Within r2SCAN, AlCr₃VS₈ (No. 160) is found to have a band center ε_3p − E_VBM of occupied S states of -3.17 eV.

Within r2SCAN+rVV10, Ca2GaGeP (P21/m) is found to have a band center ε_4p − E_VBM of occupied Ge states of -2.04 eV, a P 3p orbital occupancy per atom of 4.6 and a band center ε_3p − E_VBM of occupied P states of -2.48 eV.

Within r2SCAN+rVV10, InSiSe (No. 166) is found to have a band center ε_4p − E_VBM of occupied Se states of -3.00 eV.

CdSnSbP (No. 9) was studied in r2SCAN+rVV10, where its band center ε_5s − E_VBM of occupied Sb states equals -9.19 eV, its Sb 5p orbital occupancy per atom equals 3.8, its band center ε_5p − E_VBM of occupied Sb states equals -2.32 eV, its P 3p orbital occupancy per atom equals 4.1 and its band center ε_3p − E_VBM of occupied P states equals -3.00 eV.

Mn₅Ge₃Br₁₆ (No. 8) was studied in r2SCAN+U+rVV10, where its band center ε_4p − E_VBM of occupied Br states equals -2.51 eV.

Within r2SCAN+rVV10, K3LiPa2Se6 (C2/m) is found to have a band center ε_4p − E_VBM of occupied Se states of -2.91 eV.

NiGa₂S₄ (No. 164) was studied in r2SCAN+rVV10, where its band center ε_3p − E_VBM of occupied S states equals -3.99 eV.

CuMgPuSe₃ (No. 11) was studied in r2SCAN, where its band center ε_4p − E_VBM of occupied Se states equals -3.26 eV.

Within r2SCAN+rVV10, K₂PbSnBr₆ (No. 146) is found to have a band center ε_5s − E_VBM of occupied Sn states of -5.32 eV, a Sn 5p orbital occupancy per atom of 1.5, a Br 4p orbital occupancy per atom of 5.5 and a band center ε_4p − E_VBM of occupied Br states of -2.52 eV.

Within r2SCAN, Cu2ZnSiS4 (Pmn21) is found to have a band center ε_3p − E_VBM of occupied S states of -4.39 eV.

Within r2SCAN+rVV10, Tl₂HgPdCl₆ (No. 12) is found to have a band center ε_4d − E_VBM of occupied Pd states of -1.71 eV, a Cl 3p orbital occupancy per atom of 5.4 and a band center ε_3p − E_VBM of occupied Cl states of -2.67 eV.

TlCoSbCl₆ (No. 149) was studied in r2SCAN+U+rVV10, where its band center ε_5s − E_VBM of occupied Sb states equals -7.22 eV, its Sb 5p orbital occupancy per atom equals 1.9, its Cl 3p orbital occupancy per atom equals 5.5 and its band center ε_3p − E_VBM of occupied Cl states equals -2.67 eV.

CsPSeS₂ (No. 71) was studied in r2SCAN+rVV10, where its band center ε_3p − E_VBM of occupied S states equals -1.76 eV.

Within r2SCAN+U, Cs2PuBr4Cl2 (C2/m) is found to have a band center ε_4p − E_VBM of occupied Br states of -1.02 eV, a Cl 3p orbital occupancy per atom of 5.4 and a band center ε_3p − E_VBM of occupied Cl states of -1.57 eV.

Al₂Am₆SiS₁₄ (No. 143) was studied in r2SCAN, where its band center ε_3p − E_VBM of occupied S states equals -2.68 eV.

Within r2SCAN+rVV10, CsAcHgSe₃ (No. 63) is found to have a band center ε_5f − E_VBM of occupied Ac states of -2.14 eV, a Se 4p orbital occupancy per atom of 4.8 and a band center ε_4p − E_VBM of occupied Se states of -1.21 eV.